Calculated properties

At the WC level, HfSnO4 (P-421m) shows a calculated band gap of 2.56 eV.